DFT results

ordered In0.25Ga0.25Al0.5P (I-4) by PBEsol -> highest zone-centre vibration of the computed cell 444.3 cm⁻¹, energy of mixing from InAlP2 and GaAlP2 in the I-42d structure 6.717 meV/atom
AgAlSnTe2S2 (C2) by PBEsol -> highest zone-centre vibration of the computed cell 429.9 cm⁻¹, energy of mixing from AgAlSnTe4 and AgAlSnS4 in the I-4 structure 18.03 meV/atom, hole mass (harmonic mean over directions) 0.246 m_e
In2AlAsSb2 (Imm2) by PBEsol -> highest zone-centre vibration of the computed cell 311.8 cm⁻¹
AlGa3GeSb2Te (Cm) by HSE06 -> highest zone-centre vibration of the computed cell 352.3 cm⁻¹, energy of mixing from Ga4GeSb2Te and Al4GeSb2Te in the I-42m structure 1.098 meV/atom
CuNi2Co (P4/mmm) by EAM (force field) -> highest zone-centre vibration of the computed cell 315.3 cm⁻¹
Ge2C3 (C2/m) by HSE06 -> highest zone-centre vibration of the computed cell 961.1 cm⁻¹
CaPbF4 (P4/mmm) by PET-MAD-S 1.6 (machine-learned potential) -> highest zone-centre vibration of the computed cell 359.5 cm⁻¹, energy of mixing from CaF2 and PbF2 in the Fm-3m structure 21.13 meV/atom
InFeF6 (P-1), -1.5% uniaxial strain along [11-20], other dimensions held by r2SCAN -> highest zone-centre vibration of the computed cell 610.7 cm⁻¹, largest spin moment on one atom 4.188 μB
In2Al3GaAs4Sb2 (Cm) by r2SCAN -> highest zone-centre vibration of the computed cell 354.7 cm⁻¹, energy of mixing from InGa2As2Sb and InAl2As2Sb in the Cm structure 1.665 meV/atom
KRbSr2Bi2 (P4mm) by vdW-DF2 -> highest zone-centre vibration of the computed cell 140.6 cm⁻¹, energy of mixing from RbSrBi and KSrBi in the P4/nmm structure 1.361 meV/atom
AlPt (Pmma) by EAM (force field) -> highest zone-centre vibration of the computed cell 295.2 cm⁻¹
SrCaCd4Se6 (C2) by r2SCAN -> highest zone-centre vibration of the computed cell 206.3 cm⁻¹
InGa3SbAs3 (Pm) by SG4 -> highest zone-centre vibration of the computed cell 256.6 cm⁻¹, energy of mixing from InGa3Sb4 and InGa3As4 in the Pm structure 3.938 meV/atom
ordered Cs0.5K0.5HS (Pm) by r2SCAN -> highest zone-centre vibration of the computed cell 2660 cm⁻¹, energy of mixing from KHS and CsHS in the R3m structure 26.77 meV/atom
Hf3VSi2 (Cmmm) by PBEsol -> highest zone-centre vibration of the computed cell 366.7 cm⁻¹
Ga2SeS2 (Cm) by PBEsol -> highest zone-centre vibration of the computed cell 408.9 cm⁻¹, energy of mixing from Ga2S3 and Ga2Se3 in the Cm structure 4.062 meV/atom
RbKCaSnO4 (P2/m) by r²SCAN+D3(BJ) -> highest zone-centre vibration of the computed cell 539.3 cm⁻¹, energy of mixing from K2CaSnO4 and Rb2CaSnO4 in the P2/m structure -13.56 meV/atom
YPdCu2 (Fm-3m) by PET-OMAD-S (machine-learned potential) -> highest zone-centre vibration of the computed cell 198.4 cm⁻¹
FeRu2Co3Ga6 (C2/m) by r2SCAN -> highest zone-centre vibration of the computed cell 300.4 cm⁻¹, energy of mixing from FeCoGa2 and RuCoGa2 in the P4/mmm structure 24.04 meV/atom
SbAsO2F2 (P1) by HSE06+D3(BJ) -> highest zone-centre vibration of the computed cell 798.1 cm⁻¹
ZnGa2SiAs3P (Cm) by PBEsol -> highest zone-centre vibration of the computed cell 439.3 cm⁻¹, energy of mixing from ZnGa2SiAs4 and ZnGa2SiP4 in the I-42m structure 3.460 meV/atom
LiTeO3F (C2/m) by rVV10 -> highest zone-centre vibration of the computed cell 818.8 cm⁻¹
ordered In0.5Ga0.5Sb0.5As0.5 (Cc) by PET-MAD-S 1.6 (machine-learned potential) -> highest zone-centre vibration of the computed cell 240.3 cm⁻¹, energy of mixing from InGaAs2 and InGaSb2 in the I-42d structure 14.75 meV/atom
KNa2As (Immm) by r2SCAN -> highest zone-centre vibration of the computed cell 202.6 cm⁻¹
Sn2PbSTe2 (Cm) by r2SCAN (remark: doubtful: this method may have relaxed the cell to another structure than the given one) -> highest zone-centre vibration of the computed cell 200.4 cm⁻¹
CuAlSeS (Pm) by PET-OMAD-S (machine-learned potential) -> highest zone-centre vibration of the computed cell 473.9 cm⁻¹, energy of mixing from CuAlSe2 and CuAlS2 in the P42/m structure 0.023 meV/atom
NiIrCo2 (F222) by HSE06 (remark: doubtful: the result may have an error that comes from the set-up or the analysis) -> highest zone-centre vibration of the computed cell 267.4 cm⁻¹
KGaSbH (R3m) by r2SCAN -> highest zone-centre vibration of the computed cell 1581 cm⁻¹
ZnMgO2 (Pmmn) by r²SCAN+D3(BJ)-ATM -> highest zone-centre vibration of the computed cell 552.2 cm⁻¹
Sr2PbO4 (Cmce) by PBEsol -> highest zone-centre vibration of the computed cell 619.4 cm⁻¹
antiperovskite Sr3SnO by r2SCAN -> highest zone-centre vibration of the computed cell 328.6 cm⁻¹
ordered In0.5Ga0.5VO4 (C2/m) by r²SCAN+D3(BJ)-ATM -> highest zone-centre vibration of the computed cell 955.2 cm⁻¹, energy of mixing from InVO4 and GaVO4 in the Cmcm structure -1.015 meV/atom